First-principles data

Task: estimate the r²SCAN result for B2 MgLi (Pm-3m, cubic).
Answer: density of states N(E) averaged over approximately EF ± 0.2 eV 0.390 states/eV per atom and ⟨vF⟩ 9.904 10⁵ m/s

Task: estimate the GGA-PBE result for rock-salt HfC (-2% biaxial strain parallel to (001)).
Answer: density of states N(E) averaged over approximately EF ± 0.2 eV 0.141 states/eV per atom, total energy per atom referenced to zero strain 19.97 meV/atom and direction-averaged in-plane stress σip (positive for tension) -12.87 GPa

Q: What does r²SCAN give for Zr (Ibam, orthorhombic)?
A: The density of states N(E) averaged over approximately EF ± 0.2 eV is 1.008 states/eV per atom and the ΔE vs. BCC is -111.6 meV/atom.

Task: estimate the PBE+D3(BJ) result for MgAg2Al (Fm-3m, cubic).
Answer: density of states N(E) averaged over approximately EF ± 0.2 eV 0.208 states/eV per atom and ⟨vF⟩ 13.35 10⁵ m/s

Task: estimate the DFT-LDA result for AlB2-type TaB2.
Answer: density of states N(E) averaged over approximately EF ± 0.2 eV 0.311 states/eV per atom and ⟨vF⟩ 9.205 10⁵ m/s

Q: What does revPBE+SOC give for NbReSi (P-62m, hexagonal)?
A: The density of states N(E) averaged over approximately EF ± 0.2 eV is 0.691 states/eV per atom.

Task: estimate the GGA-PBE result for ScRuGa2 (Fm-3m, cubic).
Answer: density of states N(E) averaged over approximately EF ± 0.2 eV 0.442 states/eV per atom and ⟨vF⟩ 5.225 10⁵ m/s

Q: What does GGA-PBE give for Rb2K2PCl (R-3m, rhombohedral) (remark: doubtful)?
A: The density of states N(E) averaged over approximately EF ± 0.2 eV is 0.200 states/eV per atom.